Computed values

r²SCAN+U+rVV10 run on Ni1 O8 Tc2 (C2/m) finished: electron band mass = 4.60 m_0
r²SCAN run on Ba1 Cs2 O6 Os1 (Fm3̄m) finished: electron band mass = 0.91 m_0
r²SCAN+rVV10 run on Cl5 Fr1 Sn2 (I4/mcm) finished: electron band mass = 0.57 m_0
r²SCAN run on Cd1 F6 Rh1 (R3̄) finished: electron band mass = 14.00 m_0
r²SCAN+rVV10 run on Ac1 Na2 Pu1 Se4 (P2/m) finished: electron band mass = 9.10 m_0
r²SCAN+rVV10 run on C₁₄H₁₄Br₂O₂Se (P1̄) finished: electron band mass = 5.60 m_0
r²SCAN+rVV10 run on C9H6FNO2 (P21/c) finished: electron band mass = 12.00 m_0
r²SCAN+rVV10 run on anti-litharge CuI finished: electron band mass = 0.24 m_0 [expt.: CuI (F-43m): electron mass = 0.3 m_e (from emission band temperature shift, exciton-electron collision emission)]
r²SCAN run on Ag1 F6 K1 Pd1 (P312) finished: electron band mass = 11.00 m_0
r²SCAN run on CdTcO4 (C2/c) finished: electron band mass = 6.30 m_0
r²SCAN+U run on Fe1 O6 W1 Zn2 (P2₁/c) finished: electron band mass = 1.70 m_0
r²SCAN run on Bi1 O3 Sc1 (R3̄) finished: electron band mass = 0.87 m_0
r²SCAN+rVV10 run on Cl3 K1 Rb1 Tl1 (P2₁/m) finished: electron band mass = 1.40 m_0
r²SCAN run on Cl2 La1 O2 Pm1 (P4mm) finished: electron band mass = 0.81 m_0
r²SCAN+rVV10 run on Cs5 Se5 U1 (C2/m) finished: electron band mass = 4.50 m_0
r²SCAN run on Ag2 Bi1 Ga1 S4 (Pmn2₁) finished: electron band mass = 0.54 m_0
r²SCAN run on Al2 Se6 Zn3 (R3) finished: electron band mass = 0.18 m_0
r²SCAN run on Cs2 F6 Te1 (P6₃mc) finished: electron band mass = 1.50 m_0
r²SCAN run on Ag2 O7 W2 (C2/m) finished: electron band mass = 1.90 m_0
r²SCAN run on As1 Li2 O1 Y1 (P4/mmm) finished: electron band mass = 0.08 m_0
r²SCAN run on O6 Rb1 Rh1 Te1 (P312) finished: electron band mass = 21.00 m_0
r²SCAN+rVV10 run on C8H24MnN2Se10Sn4 (I-4) finished: electron band mass = 0.62 m_0
r²SCAN+rVV10 run on Ba1 Ga2 S6 Sn1 (C2/c) finished: electron band mass = 0.32 m_0
r²SCAN+rVV10 run on ordered GeTe₀.₅Se₀.₅ (Pmc2₁) finished: electron band mass = 0.27 m_0